| Crystal | Symmetry | System | Method | Result |
|---|---|---|---|---|
| MgLaAgSi$_2$ | F222 | - | LDA | density of states within about 0.4 eV of the Fermi energy 0.384 states/eV per atom |
| Ti$_4$O | Pm$\bar{3}$m | - | mBEEF | density of states within about 0.4 eV of the Fermi energy 0.796 states/eV per atom |
| SrAgI$_5$Br | P1 | - | SOGGA | density of states within about 0.4 eV of the Fermi energy 0.389 states/eV per atom; mixing energy relative to SrAgBr$_6$ and SrAgI$_6$ in the P$\bar{1}$ structure 12.07 meV per atom |
| WTiZrSnS$_8$ | P$\bar{1}$ | - | PBEsol | density of states within about 0.4 eV of the Fermi energy 0.355 states/eV per atom; G$_H$ 25.90 GPa; Young's modulus (Voigt–Reuss–Hill average) 62.75 GPa; largest normal-mode wavenumber at the simulation cell's Brillouin-zone center 356.6 cm-1; Poisson's ratio ν$_H$ in the Hill approximation 0.211; polycrystalline P-wave velocity 3.941 km/s |
| tungsten hafnium molybdenum sulfide (WHfMo2S8) | P-6m2, #187 | - | rVV10 | density of states within about 0.4 eV of the Fermi energy 0.121 states/eV per atom; G$_H$ 28.13 GPa; Young's modulus (Voigt–Reuss–Hill average) 71.97 GPa; c$_{11}$ 181.3 GPa; c$_{12}$ 62.88 GPa; c$_{13}$ 11.45 GPa |
| Sc$_4$Cu$_3$Ag | Im$\bar{3}$m | - | PBEsol | density of states within about 0.4 eV of the Fermi energy 0.881 states/eV per atom; G$_H$ 39.69 GPa; Young's modulus (Voigt–Reuss–Hill average) 104.7 GPa; largest normal-mode wavenumber at the simulation cell's Brillouin-zone center 245.4 cm-1; mixing energy relative to ScAg and ScCu in the Pm$\bar{3}$m structure 19.98 meV per atom; Poisson's ratio ν$_H$ in the Hill approximation 0.318 |
| TiSn3S6Te2 | P3m1 | -4.5% uniaxial strain along [11-20] | r²SCAN+SOC | density of states within about 0.4 eV of the Fermi energy 0.268 states/eV per atom |
| titanium platinum ruthenium silicide (Ti2PtRuSi2) | Pmn21, #31 | - | PBEsol | density of states within about 0.4 eV of the Fermi energy 0.667 states/eV per atom; G$_H$ 96.42 GPa; Young's modulus (Voigt–Reuss–Hill average) 250.5 GPa; Poisson's ratio ν$_H$ in the Hill approximation 0.299; polycrystalline P-wave velocity 6.243 km/s; polycrystalline shear wave velocity 3.342 km/s |